a-InGaZnO4 (cooling rate 270 K/ps), O atom (bonded to 1 In, 1 Ga and 1 Zn; 3.29 Å from the defect) at interstitial H (charge +1; as a hydroxyl; nearest metals Ga at 2.6 Å, Zn at 2.7 Å, In at 2.7 Å, In at 3.0 Å and In at 3.0 Å) by r²SCAN (remark: not checked against measurements; a learned potential made the glass; includes a lasting rearrangement of the glass; without the cell's charged background, about 0.2 eV higher per unit of positive charge; with the core hole its sign may differ) -> O 1s binding energy shift in the initial-state approximation, relative to the O mean in the pristine film -0.10 eV, initial-state chemical shift of the O 1s XPS binding energy from the same atom's defect-free value -0.07 eV